Relaxed structures from a DFT study of these cases:
- Cu on In's site with added H near the interface of amorphous HfO2 on amorphous In2O3
- Cu on In's site near the interface of amorphous HfO2 on amorphous In2O3

They can include metastable forms and reference structures, such as a clean host or a free molecule. Learned potentials proposed many of the starting structures, and made any amorphous part.

A periodic cell (CuHf40In51O158, charge -2), relaxed in r2SCAN:
250
Lattice="11 0 0 0 11 0 0 0 26.2338" pbc="T T T"
O 10.89 9.521 0.023
O 9.533 7.143 0.206
Hf 7.697 8.22 0.183
O 5.926 9.517 0.159
Hf 5.555 5.563 0.323
O 0.036 4.618 0.408
In 9.855 0.28 0.623
O 1.078 0.848 0.581
In 1.834 5.762 0.628
O 3.905 6.565 0.6
O 7.756 0.898 0.729
O 2.743 3.725 1.004
O 2.86 9.678 1.149
In 5.759 0.362 1.366
In 0.781 2.953 1.433
O 3.803 1.303 1.592
In 4.442 8.37 1.61
O 8.693 9.311 1.649
O 6.495 7.268 1.669
O 9.901 2.033 1.899
In 10.723 8.328 1.926
In 7.923 2.943 2.058
O 5.624 4.611 2.071
O 1.526 7.275 2.147
In 2.149 0.16 2.472
O 6.137 1.986 2.663
In 4.225 3.09 2.699
O 1.033 4.757 2.916
O 8.29 4.86 2.862
O 5.527 9.941 2.976
O 0.229 10.162 3.045
O 1.371 1.954 3.278
In 7.454 9.124 3.286
In 6.498 5.943 3.467
O 4.317 7.396 3.528
In 10.152 5.294 3.645
In 2.38 6.422 3.848
O 10.066 7.424 3.769
In 10.263 1.474 3.918
O 8.249 2.158 4.14
O 3.538 4.501 4.177
O 7.19 7.571 4.55
O 2.694 10.505 4.465
In 6.37 0.978 4.611
O 4.346 2.002 4.625
In 1.632 3.578 4.668
O 7.998 10.54 4.672
O 10.495 3.427 4.811
In 4.27 8.978 4.965
In 0.837 9.562 5.017
O 6.439 4.929 5.379
O 2.289 8.02 5.372
O 10.763 0.466 5.64
O 1.341 5.548 5.617
In 8.3 3.55 5.707
O 9.25 5.44 5.712
In 9.005 7.472 5.666
In 4.814 3.63 5.857
O 5.105 10.689 5.966
In 3.238 0.812 6.099
O 6.657 2.349 6.308
O 1.895 2.499 6.427
O 10.387 8.884 6.434
In 9.04 10.563 6.506
O 4.715 7.864 6.769
In 10.835 4.818 7.024
In 6.087 6.187 7.118
In 2.668 6.669 7.07
O 4.206 5.099 7.238
O 7.642 7.716 7.258
O 9.675 3.001 7.43
In 0.377 1.534 7.53
O 1.868 10.818 7.526
O 4.245 2.19 7.563
O 7.381 10.596 7.656
In 6.026 1.169 7.94
In 5.95 9.061 8.086
O 1.636 4.928 8.194
O 10.302 6.494 8.167
O 10.118 0.053 8.346
O 7.418 4.892 8.494
In 0.355 9.153 8.546
In 3.074 3.55 8.616
O 1.796 7.645 8.679
O 4.675 10.677 8.933
In 8.498 6.951 9.034
O 5.976 7.06 9.174
O 1.558 2.12 9.373
In 8.6 3.268 9.368
In 2.659 0.248 9.487
O 7.189 1.601 9.602
In 0.722 5.984 9.745
O 9.592 8.774 9.7
O 10.33 4.313 9.89
In 8.648 10.825 9.902
O 6.899 9.556 10.011
O 4.291 4.224 10.153
In 6.128 5.168 10.209
O 1.304 9.95 10.365
O 9.488 1.712 10.85
In 5.524 10.935 10.919
Cu 6.314 7.939 10.961
In 0.285 2.902 11.086
O 8.209 6.718 11.101
O 3.651 0.805 11.253
O 7.542 4.002 11.273
O 1.59 4.655 11.418
O 0.355 7.118 11.444
O 3.191 7.162 11.832
In 9.565 8.214 11.804
In 3.58 5.127 11.918
In 1.791 8.666 11.892
O 5.604 6.273 12.004
O 8.793 10.163 12.109
In 7.952 2.227 12.303
O 5.595 9.213 12.271
O 6.528 0.781 12.478
O 1.028 1.832 12.787
In 8.202 5.359 12.832
In 3.162 1.923 12.89
O 10.023 4.016 12.914
In 0.366 5.628 13.017
O 4.362 3.556 13.085
Hf 4.627 7.703 13.286
O 0.175 9.106 13.304
O 9.531 6.931 13.529
O 3.133 9.115 13.481
In 10.221 10.907 13.545
In 7.066 10.033 13.566
O 9.255 1.678 13.968
O 7.073 3.189 14.051
O 4.046 5.917 14.23
O 1.452 4.191 14.285
O 6.924 5.654 14.446
O 3.75 0.966 14.619
Hf 0.118 2.774 14.565
O 6.151 8.236 14.662
Hf 5.354 4.234 14.757
O 0.863 6.622 14.822
O 8.84 9.503 14.776
In 2.325 10.406 14.85
O 0.552 0.61 15.119
Hf 10.448 8.052 15.209
O 6.92 0.372 15.268
Hf 7.944 2.291 15.64
Hf 2.49 5.632 15.615
O 9.61 3.724 15.666
O 1.172 8.988 15.822
O 3.546 3.869 15.943
Hf 6.97 6.975 16.038
O 9.065 6.639 16.205
Hf 4.911 0.706 16.329
O 5.886 2.722 16.276
O 0.91 2.57 16.549
O 3.758 10.009 16.485
O 9.242 0.948 16.614
O 5.676 5.478 16.567
O 3.32 7.152 16.577
Hf 8.168 10.217 16.646
O 9.899 9.13 17.026
Hf 9.297 4.894 17.285
O 7.053 8.616 17.27
Hf 0.151 0.925 17.417
O 1.722 5.1 17.43
Hf 2.425 8.649 17.376
O 7.99 3.352 17.496
O 6.362 0.127 17.644
O 3.621 1.331 17.727
Hf 2.562 3.215 17.662
Hf 6.202 4.17 17.958
O 0.776 7.518 18.147
O 7.577 5.764 18.222
O 1.268 10.405 18.155
O 4.37 3.659 18.552
O 10.55 4.568 18.781
O 8.514 10.239 18.841
O 1.45 1.785 18.946
O 10.043 1.624 19.042
Hf 10.278 8.726 18.996
Hf 6.499 9.775 19.096
Hf 1.243 5.896 19.345
O 3.16 9.098 19.294
Hf 2.876 0.232 19.413
O 5.829 7.947 19.479
O 2.099 3.957 19.68
O 3.189 6.266 19.699
O 9.053 7.381 19.793
O 4.921 10.808 19.923
Hf 0.188 3.044 20.123
O 6.152 4.559 20.079
Hf 7.161 6.5 20.172
Hf 8.924 0.636 20.429
O 10.52 10.095 20.445
Hf 4.074 3.802 20.525
O 7.197 1.869 20.598
O 0.481 7.62 20.627
Hf 4.036 7.724 20.579
O 3.654 1.815 20.774
O 7.167 10.32 21.033
O 0.276 5.053 21.181
O 9.557 2.581 21.327
O 8.444 5.247 21.266
O 1.97 10.842 21.252
Hf 5.603 0.876 21.522
O 5.507 6.679 21.554
Hf 7.456 3.575 21.798
Hf 9.889 6.657 21.838
Hf 0.89 9.224 21.842
O 1.07 2.591 21.996
O 3.184 4.798 22.027
O 7.837 7.686 21.962
O 5.367 2.95 22.134
O 2.791 8.123 22.108
O 9.243 0.251 22.398
O 4.259 0.033 22.743
O 10.028 8.635 22.682
Hf 2.467 1.167 22.843
Hf 8.029 9.645 22.88
Hf 1.294 4.55 23.028
O 6.494 4.826 23.22
O 0.626 6.561 23.227
Hf 10.216 1.893 23.273
Hf 6.563 6.838 23.373
O 6.78 0.36 23.528
O 8.178 2.8 23.476
Hf 4.461 4.461 23.624
O 6.164 8.87 23.6
O 0.78 0.659 23.737
O 3.012 2.887 23.847
O 9.164 6.366 23.854
O 1.19 9.102 23.886
O 10.713 3.772 23.999
O 4.619 6.478 24.036
Hf 2.669 7.364 24.062
O 2.498 5.297 24.522
Hf 5.054 10.356 24.527
Hf 10.489 7.945 24.699
O 8.591 9.084 24.798
O 3.118 0.472 24.883
O 3.569 8.967 24.915
O 9.395 1.213 25.03
Hf 7.46 1.836 25.106
In 9.405 4.902 25.399
O 6.922 6.59 25.438
O 4.987 3.948 25.518
O 5.497 1.192 25.583
O 1.311 7.433 25.643
Hf 1.842 10.092 25.646
In 3.566 2.286 25.889
O 7.873 3.638 26.173

A periodic cell (CuHf40In51O158, charge +3, net moment 1 μB), relaxed in r2SCAN:
250
Lattice="11 0 0 0 11 0 0 0 26.2338" pbc="T T T"
O 10.889 9.473 0.052
Hf 7.717 8.195 0.218
Hf 5.491 5.461 0.255
O 9.515 7.178 0.302
O 5.851 9.485 0.255
O 10.97 4.537 0.449
In 9.78 0.192 0.58
O 1.102 0.768 0.561
In 1.813 5.632 0.554
O 3.858 6.477 0.643
O 7.723 0.884 0.71
O 2.708 3.644 0.986
O 2.752 9.545 1.23
In 0.76 2.791 1.258
In 5.769 0.341 1.4
In 4.434 8.317 1.501
O 3.804 1.236 1.594
O 8.64 9.4 1.703
O 9.915 1.928 1.84
O 6.559 7.379 1.827
In 7.954 2.836 2.008
O 5.583 4.62 2.044
In 10.612 8.393 1.952
O 1.422 7.228 2.168
In 2.159 0.141 2.482
O 6.134 2.014 2.661
In 4.22 3.044 2.687
O 8.289 4.708 2.942
O 1.076 5.076 2.868
O 0.23 10.19 3.129
O 1.394 2.025 3.213
O 5.627 10.118 3.214
In 6.567 5.866 3.408
In 7.422 8.997 3.354
O 4.261 7.508 3.482
In 10.124 5.374 3.608
O 9.826 7.477 3.718
In 10.335 1.402 3.853
In 2.467 6.45 3.897
O 8.302 1.935 4.096
O 3.522 4.461 4.167
O 2.701 10.55 4.502
In 6.382 0.875 4.58
O 4.373 1.933 4.633
O 10.471 3.466 4.619
In 1.596 3.619 4.641
O 7.036 7.454 4.694
In 4.261 9.036 4.939
O 7.882 10.288 4.957
In 0.845 9.633 5.118
O 6.47 4.833 5.316
O 2.29 8.054 5.385
In 8.343 3.494 5.528
O 1.314 5.577 5.583
O 10.722 0.506 5.678
O 9.219 5.488 5.706
In 8.927 7.54 5.711
In 4.837 3.599 5.822
In 3.251 0.845 6.124
O 6.724 2.258 6.25
O 5.123 10.603 6.166
O 1.876 2.562 6.42
O 10.343 8.906 6.471
In 8.991 10.628 6.64
In 6.105 6.292 6.842
O 4.674 7.875 6.834
In 10.81 4.96 7.016
In 2.693 6.694 7.067
O 4.25 5.145 7.17
O 7.498 7.947 7.323
O 9.715 3.104 7.359
In 0.382 1.567 7.511
O 4.232 2.253 7.496
O 1.898 10.854 7.51
In 5.821 9.335 7.91
In 6.022 1.363 8.042
O 1.629 5.013 8.146
O 7.481 10.826 8.159
O 10.197 6.525 8.27
O 10.175 0.072 8.369
In 2.979 3.553 8.516
In 0.336 9.17 8.523
O 7.113 5.484 8.577
O 1.75 7.682 8.612
O 4.725 10.864 9.036
In 8.398 7.144 9.062
O 6.88 2.653 9.335
In 8.797 3.393 9.315
O 1.537 2.126 9.371
In 2.64 0.279 9.505
O 9.563 8.819 9.732
In 0.803 6.044 9.754
O 10.476 4.347 9.909
O 6.518 8.995 9.96
In 8.736 10.807 9.988
In 6.042 4.449 10.072
O 4.06 4.033 10.201
O 1.24 9.971 10.316
O 4.32 7.931 10.419
O 9.383 1.743 10.665
Cu 6.057 7.51 10.925
In 0.348 2.903 11.133
O 3.266 7.269 11.107
In 5.236 10.37 11.116
O 7.866 7.084 11.159
O 7.778 4.121 11.295
O 3.509 0.489 11.414
O 1.65 4.781 11.485
O 0.409 7.152 11.457
O 5.678 5.896 11.668
In 9.613 8.206 11.837
In 1.801 8.73 11.834
O 6.704 0.634 11.952
In 3.644 5.253 11.969
O 8.874 10.153 12.05
In 7.987 2.283 12.271
O 1.104 1.73 12.752
In 3.225 1.964 12.809
O 10.207 3.754 12.843
In 7.794 5.587 12.764
O 5.544 9.049 12.805
In 0.253 5.55 12.999
O 4.406 3.596 13.081
O 0.141 9.042 13.289
O 9.453 6.779 13.411
O 2.977 9.102 13.455
In 7.164 10.113 13.457
In 10.229 10.853 13.568
O 9.214 1.594 13.904
O 7.06 3.175 14.012
O 3.94 6.103 14.044
O 1.486 4.146 14.272
Hf 0.14 2.723 14.497
O 6.781 5.718 14.525
Hf 4.406 8.125 14.536
O 3.737 0.995 14.557
O 8.846 9.435 14.705
Hf 5.375 4.184 14.792
O 0.794 6.551 14.799
In 2.232 10.515 14.777
O 0.495 0.62 15.111
O 6.929 0.359 15.154
Hf 10.454 8.019 15.211
O 6.248 8.306 15.234
Hf 2.447 5.54 15.514
Hf 7.974 2.22 15.598
O 9.626 3.633 15.604
O 1.162 8.984 15.752
O 3.575 3.853 15.888
O 3.888 9.771 16.017
Hf 4.935 0.647 16.21
O 5.91 2.629 16.24
O 9.148 6.519 16.208
O 3.369 7.272 16.212
Hf 7.089 6.83 16.322
O 9.208 0.831 16.579
O 0.916 2.547 16.555
Hf 8.121 10.099 16.586
O 5.659 5.368 16.663
O 9.916 9.084 16.99
Hf 9.363 4.761 17.265
Hf 2.352 8.613 17.338
Hf 0.146 0.901 17.405
O 1.838 5.122 17.391
O 8.025 3.248 17.466
O 6.298 10.851 17.501
O 3.608 1.16 17.585
Hf 2.587 3.165 17.635
O 7.343 8.427 17.551
Hf 6.242 4.038 17.999
O 1.405 10.407 17.98
O 0.812 7.504 18.113
O 7.632 5.658 18.221
O 4.416 3.433 18.545
O 10.632 4.513 18.74
O 8.534 10.259 18.818
O 1.498 1.732 18.932
O 10.069 1.599 19.02
Hf 10.203 8.653 18.986
Hf 6.551 9.69 19.116
O 3.224 9.059 19.174
Hf 1.268 5.856 19.348
Hf 2.922 0.18 19.393
O 5.824 7.887 19.509
O 2.137 3.924 19.633
O 3.207 6.253 19.655
O 9.036 7.315 19.841
O 4.961 10.777 19.89
Hf 0.227 2.985 20.118
O 6.131 4.518 20.074
Hf 7.146 6.441 20.214
Hf 8.942 0.598 20.415
O 10.549 10.03 20.385
Hf 4.089 3.716 20.511
O 7.21 1.819 20.581
O 0.473 7.555 20.602
Hf 4.037 7.694 20.578
O 3.659 1.74 20.784
O 7.187 10.256 21.044
O 0.296 4.986 21.16
O 1.994 10.742 21.213
O 9.585 2.515 21.319
O 8.45 5.177 21.273
Hf 5.626 0.807 21.518
O 5.48 6.643 21.592
Hf 7.47 3.512 21.808
Hf 9.893 6.589 21.845
Hf 0.88 9.16 21.839
O 1.097 2.52 21.973
O 3.194 4.734 22.007
O 7.825 7.601 21.999
O 5.382 2.89 22.126
O 2.774 8.064 22.11
O 9.263 0.172 22.378
O 10.019 8.562 22.687
O 4.273 10.944 22.73
Hf 2.482 1.086 22.807
Hf 8.039 9.581 22.887
Hf 1.307 4.475 23.005
O 6.503 4.769 23.24
O 0.617 6.481 23.222
Hf 10.235 1.8 23.252
Hf 6.545 6.782 23.417
O 6.783 0.313 23.518
O 8.214 2.771 23.482
Hf 4.463 4.378 23.592
O 0.792 0.555 23.691
O 6.181 8.814 23.662
O 3.023 2.804 23.827
O 9.161 6.303 23.917
O 1.177 9.009 23.909
O 10.759 3.669 24.007
O 4.615 6.385 24.102
Hf 2.653 7.293 24.065
O 2.484 5.219 24.523
Hf 5.038 10.301 24.525
Hf 10.473 7.869 24.725
O 8.603 9.059 24.83
O 3.113 0.382 24.874
O 9.382 1.149 25.008
O 3.562 8.88 24.971
Hf 7.436 1.771 25.068
In 9.394 4.733 25.325
O 4.965 3.844 25.499
O 6.875 6.584 25.521
O 5.484 1.117 25.575
Hf 1.833 10.016 25.643
O 1.29 7.336 25.665
In 3.564 2.195 25.866
O 7.841 3.582 26.162

A periodic cell (CuHf40In51O158, charge -2), relaxed in r2SCAN:
250
Lattice="11 0 0 0 11 0 0 0 26.2338" pbc="T T T"
O 10.908 9.514 0.015
O 5.948 9.51 0.149
O 9.553 7.144 0.206
Hf 7.718 8.212 0.184
Hf 5.589 5.553 0.341
O 0.066 4.604 0.376
In 9.877 0.279 0.618
O 1.089 0.836 0.576
In 1.859 5.753 0.599
O 3.934 6.553 0.595
O 7.775 0.896 0.715
O 2.757 3.715 1.002
O 2.877 9.659 1.153
In 5.777 0.349 1.362
In 0.79 2.952 1.437
O 3.812 1.286 1.588
In 4.466 8.357 1.615
O 6.516 7.249 1.669
O 8.698 9.309 1.655
O 9.906 2.031 1.904
In 10.722 8.313 1.933
In 7.926 2.931 2.062
O 5.63 4.596 2.087
O 1.52 7.245 2.13
In 2.155 0.143 2.477
O 6.142 1.966 2.666
In 4.231 3.069 2.709
O 1.007 4.73 2.915
O 8.279 4.841 2.881
O 5.539 9.922 2.969
O 0.235 10.146 3.042
O 1.369 1.938 3.275
In 7.468 9.103 3.299
In 6.486 5.925 3.497
O 4.316 7.374 3.529
In 10.14 5.299 3.661
In 2.37 6.403 3.836
O 10.05 7.43 3.79
In 10.265 1.477 3.928
O 8.241 2.13 4.152
O 3.528 4.479 4.181
O 2.689 10.485 4.472
In 6.352 0.956 4.628
O 4.348 1.974 4.641
O 7.178 7.558 4.567
In 1.622 3.563 4.665
O 7.953 10.508 4.721
O 10.485 3.423 4.844
In 4.251 8.952 4.972
In 0.814 9.549 5.025
O 6.402 4.908 5.414
O 2.267 8.002 5.361
O 10.735 0.449 5.644
O 1.308 5.543 5.592
In 8.258 3.529 5.708
O 9.198 5.425 5.698
In 8.976 7.458 5.717
In 4.774 3.607 5.888
O 5.093 10.65 6.008
In 3.221 0.786 6.116
O 6.628 2.32 6.337
O 1.872 2.451 6.393
O 10.359 8.878 6.457
In 9.017 10.565 6.533
O 4.676 7.835 6.779
In 10.79 4.788 6.984
In 2.622 6.645 7.057
In 6.034 6.16 7.173
O 4.16 5.085 7.265
O 7.577 7.701 7.295
O 9.615 2.989 7.445
In 0.353 1.532 7.53
O 1.835 10.797 7.527
O 4.201 2.2 7.607
O 7.383 10.611 7.745
In 5.983 1.177 7.99
O 10.213 6.473 8.13
In 5.906 9.078 8.06
O 1.578 4.879 8.156
O 10.107 0.045 8.373
O 7.337 4.925 8.581
In 0.31 9.13 8.569
In 3.067 3.584 8.705
O 1.752 7.606 8.678
O 4.635 10.663 8.939
In 8.435 6.933 9.079
O 5.893 7.097 9.229
O 1.518 2.125 9.365
In 8.533 3.277 9.382
In 2.618 0.251 9.474
O 7.131 1.611 9.668
In 0.642 5.95 9.692
O 9.5 8.77 9.702
O 10.236 4.328 9.922
In 8.584 10.821 9.892
O 6.805 9.541 10.065
O 4.276 4.324 10.214
In 6.116 5.261 10.367
O 1.313 9.904 10.363
O 9.45 1.72 10.858
Cu 5.987 8.023 10.932
In 5.436 10.9 10.969
In 0.259 2.921 11.078
O 3.632 0.89 11.191
O 8.03 6.69 11.163
O 1.583 4.663 11.285
O 0.238 7.157 11.328
O 7.51 4.01 11.354
In 9.444 8.197 11.803
O 5.115 6.565 11.943
In 1.681 8.65 11.938
In 3.498 5.122 12.028
O 8.723 10.166 12.129
In 7.876 2.159 12.278
O 5.5 9.156 12.386
O 6.429 0.757 12.533
O 1.079 1.869 12.76
O 2.501 6.877 12.805
In 3.206 1.957 12.869
O 10.182 4.082 12.933
In 8.344 5.271 12.907
O 4.474 3.535 13.04
In 0.516 5.763 12.995
O 0.09 9.082 13.308
O 3.105 9.348 13.333
O 9.585 6.916 13.509
Hf 4.41 7.754 13.617
In 7.01 9.998 13.589
In 10.151 10.878 13.606
O 9.299 1.713 13.926
O 7.16 3.192 14.051
O 1.617 4.213 14.162
O 4.23 5.782 14.275
O 6.956 5.675 14.41
Hf 0.189 2.836 14.488
O 3.784 1.038 14.621
Hf 5.423 4.189 14.758
O 6.049 8.244 14.756
O 8.784 9.461 14.782
In 2.315 10.516 14.822
O 0.552 0.68 15.1
O 0.678 6.43 15.108
Hf 10.447 8.008 15.22
O 6.958 0.379 15.271
Hf 2.536 5.597 15.521
Hf 8.024 2.288 15.639
O 9.664 3.735 15.629
O 1.148 9.042 15.733
O 3.606 3.824 15.92
Hf 6.964 6.959 16.049
O 3.329 7.422 15.951
O 9.018 6.637 16.191
Hf 4.964 0.736 16.308
O 5.976 2.708 16.301
O 3.768 10.065 16.42
O 0.98 2.657 16.512
O 9.296 0.925 16.594
O 5.718 5.452 16.602
Hf 8.19 10.205 16.652
O 9.904 9.079 17.02
Hf 9.36 4.914 17.245
Hf 2.444 8.662 17.233
O 7.082 8.607 17.274
Hf 0.216 0.994 17.375
O 2.013 5.23 17.44
O 8.085 3.353 17.49
O 6.381 0.11 17.646
Hf 2.648 3.242 17.648
O 3.697 1.354 17.731
Hf 6.29 4.151 17.983
O 1.357 10.445 18.021
O 0.857 7.55 18.114
O 7.642 5.744 18.25
O 4.446 3.665 18.556
O 10.686 4.606 18.687
O 8.557 10.244 18.832
O 1.505 1.803 18.916
O 10.093 1.652 19.012
Hf 10.318 8.723 18.986
Hf 6.541 9.767 19.096
O 3.212 9.084 19.162
Hf 1.327 5.933 19.332
Hf 2.928 0.217 19.36
O 5.879 7.936 19.451
O 2.16 3.979 19.663
O 3.262 6.305 19.702
O 9.095 7.394 19.797
O 4.944 10.749 19.952
Hf 0.245 3.069 20.095
O 6.202 4.556 20.103
Hf 7.2 6.501 20.183
Hf 8.972 0.651 20.403
O 10.582 10.118 20.405
Hf 4.127 3.792 20.524
O 7.233 1.872 20.579
O 0.528 7.639 20.602
Hf 4.084 7.789 20.552
O 3.716 1.806 20.745
O 7.212 10.322 21.023
O 0.318 5.063 21.145
O 2.031 10.835 21.203
O 9.605 2.588 21.303
O 8.499 5.244 21.259
Hf 5.649 0.866 21.524
O 5.532 6.717 21.537
Hf 7.493 3.58 21.789
Hf 9.935 6.662 21.827
Hf 0.928 9.246 21.834
O 1.124 2.603 21.955
O 3.227 4.793 22.016
O 7.872 7.678 21.967
O 5.407 2.938 22.143
O 2.825 8.16 22.082
O 9.273 0.254 22.369
O 4.289 0.041 22.74
O 10.061 8.643 22.665
Hf 2.504 1.17 22.811
Hf 8.064 9.648 22.869
Hf 1.335 4.55 23.003
O 6.519 4.843 23.193
O 0.683 6.568 23.188
Hf 10.245 1.894 23.25
Hf 6.563 6.856 23.366
O 6.81 0.368 23.514
O 8.212 2.807 23.468
Hf 4.491 4.458 23.623
O 6.184 8.888 23.577
O 0.803 0.644 23.659
O 3.04 2.882 23.835
O 9.233 6.364 23.852
O 1.217 9.103 23.879
O 10.754 3.768 23.968
O 4.629 6.485 24.006
Hf 2.688 7.367 24.034
O 2.524 5.295 24.508
Hf 5.071 10.354 24.524
Hf 10.513 7.948 24.693
O 8.608 9.074 24.788
O 3.123 0.466 24.875
O 3.593 8.962 24.905
O 9.425 1.209 25.012
Hf 7.486 1.832 25.097
In 9.432 4.887 25.38
O 6.935 6.589 25.427
O 5.01 3.95 25.517
O 5.516 1.188 25.575
O 1.339 7.431 25.625
Hf 1.868 10.073 25.655
In 3.581 2.279 25.885
O 7.892 3.636 26.166

A periodic cell (CuHf40In51O158, charge -2), relaxed in r2SCAN:
250
Lattice="11 0 0 0 11 0 0 0 26.2338" pbc="T T T"
O 10.918 9.512 0.053
O 9.515 7.151 0.225
Hf 7.749 8.199 0.229
O 5.874 9.542 0.202
Hf 5.429 5.617 0.255
O 0.002 4.621 0.427
In 9.858 0.273 0.593
O 1.104 0.877 0.552
O 3.806 6.633 0.615
O 7.759 0.879 0.707
In 1.747 5.819 0.803
O 2.732 3.769 0.982
O 2.85 9.749 1.116
In 5.75 0.431 1.345
In 0.794 2.951 1.406
O 3.803 1.362 1.572
In 4.414 8.435 1.585
O 6.481 7.384 1.699
O 8.719 9.381 1.676
O 9.934 2.018 1.833
In 7.981 2.969 2.004
O 5.565 4.76 2.034
In 10.757 8.498 2.032
O 1.529 7.436 2.224
In 2.169 0.223 2.46
O 6.126 2.142 2.54
In 4.191 3.218 2.648
O 1.077 4.903 2.864
O 8.302 4.88 2.858
O 5.643 10.19 3.092
O 0.257 10.305 3.183
O 1.417 2.048 3.279
In 7.493 9.213 3.335
In 6.559 6.025 3.408
O 4.314 7.627 3.54
In 10.178 5.375 3.589
O 9.943 7.465 3.69
In 10.298 1.436 3.863
In 2.41 6.602 3.922
O 8.281 2.129 4.014
O 3.51 4.681 4.165
O 2.789 10.651 4.447
In 6.383 1.099 4.458
O 4.355 2.221 4.539
O 10.458 3.467 4.605
O 7.179 7.643 4.574
In 1.589 3.733 4.671
O 7.973 10.564 4.816
In 4.363 9.185 5.015
O 6.54 5.099 5.332
In 0.988 9.82 5.283
O 2.364 8.174 5.426
In 8.415 3.623 5.565
O 1.31 5.675 5.644
In 9.046 7.519 5.633
O 10.653 0.552 5.687
In 4.877 3.881 5.774
O 9.392 5.506 5.766
O 5.178 0.003 5.943
In 3.253 1.062 6.011
O 6.729 2.506 6.12
O 10.429 8.916 6.429
O 1.796 2.659 6.452
In 8.969 10.507 6.621
O 4.82 8.216 6.837
In 6.17 6.525 7.018
In 2.771 6.809 7.071
O 4.361 5.394 7.165
O 4.266 2.475 7.342
In 10.862 5.004 7.254
O 7.81 7.9 7.267
O 1.911 10.919 7.31
O 9.681 3.104 7.354
In 0.313 1.559 7.499
In 6 1.3 7.626
O 7.407 10.75 7.992
O 1.792 5.083 8.201
O 10.148 0.024 8.357
O 7.414 5.118 8.437
O 10.366 6.686 8.444
In 5.85 9.32 8.521
In 2.943 3.456 8.569
O 1.86 7.796 8.605
In 0.173 8.964 8.573
O 4.613 0.034 8.819
In 8.383 7.019 9.131
O 6.077 7.357 9.141
O 1.507 2.015 9.327
O 6.627 2.375 9.334
In 8.693 3.439 9.29
In 2.581 0.129 9.439
O 10.592 4.282 9.68
O 9.45 8.896 9.766
In 1.05 6.05 9.891
In 6.043 4.596 10.009
In 8.653 10.867 9.972
Cu 4.557 7.272 10.144
O 4.112 3.88 10.215
O 1.275 9.844 10.357
O 6.641 10.222 10.535
In 5.53 1.063 10.617
O 9.332 1.794 10.636
O 2.983 6.944 11.025
In 0.299 2.839 11.059
O 7.775 4.183 11.077
O 3.57 0.854 11.232
O 8.221 7.017 11.163
O 0.351 7.09 11.543
O 1.565 4.598 11.565
O 5.534 5.798 11.67
In 9.68 8.297 11.856
In 1.928 8.552 11.853
In 3.579 5.131 12.013
O 8.837 10.231 12.13
O 6.559 1.28 12.399
In 8.164 2.715 12.422
O 0.993 1.675 12.77
O 10.143 3.661 12.817
In 7.104 6.613 12.766
In 3.069 1.958 12.892
In 6.836 10.275 12.859
In 0.02 5.512 13.003
O 4.326 3.52 13.214
O 5.977 8.46 13.257
O 0.298 9.178 13.293
O 3.189 8.923 13.475
O 9.423 6.973 13.578
In 10.046 10.788 13.72
O 9.161 1.622 13.99
O 7.083 3.437 14.206
O 3.94 5.986 14.172
O 1.403 4.054 14.317
O 3.582 0.834 14.549
Hf 0.095 2.616 14.548
O 6.595 6.022 14.666
O 0.762 6.487 14.73
Hf 4.535 7.997 14.738
In 2.117 10.284 14.655
Hf 5.316 4.26 14.835
O 8.832 9.314 14.782
O 6.819 0.302 15.11
O 0.443 0.506 15.151
Hf 10.386 7.928 15.226
Hf 2.358 5.474 15.523
Hf 7.85 2.171 15.603
O 9.629 3.606 15.644
O 1.153 8.813 15.764
O 3.515 3.809 15.947
O 6.141 8.385 15.942
O 3.786 9.676 16.041
Hf 4.857 0.545 16.155
O 5.821 2.546 16.287
O 9.201 6.5 16.347
O 3.333 7.139 16.336
Hf 7.101 6.791 16.533
Hf 8.018 10.056 16.51
O 9.082 0.803 16.553
O 0.854 2.4 16.599
O 5.65 5.293 16.763
O 10.047 9.461 17.012
Hf 9.362 4.663 17.293
Hf 0.049 0.689 17.373
O 1.689 5.038 17.386
Hf 2.3 8.53 17.368
O 7.989 3.177 17.484
O 6.17 10.666 17.476
O 3.612 1.118 17.605
Hf 2.518 3.083 17.637
O 7.842 8.346 17.798
O 1.5 10.381 17.932
Hf 6.199 3.923 18.036
O 0.654 7.479 18.131
O 7.616 5.561 18.287
O 4.358 3.373 18.573
O 10.577 4.422 18.803
Hf 9.936 8.603 18.846
O 8.404 10.401 18.825
O 10.062 1.531 19.015
O 1.48 1.648 18.973
Hf 6.529 9.658 19.137
O 3.187 9.014 19.219
Hf 2.903 0.134 19.376
Hf 1.185 5.816 19.361
O 5.815 7.804 19.394
O 2.099 3.88 19.639
O 3.128 6.245 19.594
O 9.054 7.147 19.908
O 4.947 10.732 19.915
Hf 0.226 2.905 20.119
O 6.083 4.454 20.108
Hf 7.128 6.382 20.23
O 10.464 9.895 20.274
Hf 8.921 0.59 20.413
Hf 4.053 3.639 20.53
Hf 4.008 7.634 20.549
O 7.181 1.79 20.579
O 0.496 7.431 20.656
O 3.629 1.683 20.819
O 7.157 10.223 21.07
O 0.277 4.921 21.188
O 1.917 10.721 21.224
O 9.573 2.478 21.314
O 8.406 5.12 21.31
Hf 5.617 0.757 21.55
O 5.478 6.65 21.575
Hf 7.424 3.47 21.825
Hf 9.881 6.529 21.844
Hf 0.844 9.084 21.766
O 1.076 2.469 21.998
O 3.193 4.727 21.973
O 7.805 7.599 21.977
O 2.771 8.012 22.093
O 5.358 2.832 22.161
O 9.315 0.125 22.364
O 10.011 8.525 22.656
O 4.251 10.893 22.724
Hf 2.482 1.057 22.819
Hf 8.047 9.56 22.882
Hf 1.305 4.456 23.024
O 6.467 4.761 23.217
Hf 10.24 1.789 23.259
O 0.579 6.445 23.263
Hf 6.577 6.773 23.423
O 6.782 0.301 23.499
O 8.214 2.733 23.468
Hf 4.435 4.41 23.61
O 6.188 8.805 23.654
O 0.819 0.582 23.804
O 2.989 2.827 23.813
O 9.102 6.301 23.877
O 1.162 9.016 23.859
O 10.737 3.665 24.008
O 4.641 6.419 24.122
Hf 2.644 7.303 24.081
O 2.53 5.24 24.451
Hf 5.059 10.299 24.545
Hf 10.476 7.877 24.71
O 8.613 9.059 24.811
O 3.159 0.448 24.858
O 3.539 8.934 24.907
O 9.385 1.109 24.983
Hf 7.461 1.781 25.092
In 9.421 4.814 25.352
O 5.499 1.181 25.536
O 4.957 3.93 25.519
O 6.908 6.587 25.49
O 1.279 7.347 25.649
Hf 1.825 10.107 25.58
In 3.541 2.276 25.87
O 7.911 3.571 26.13
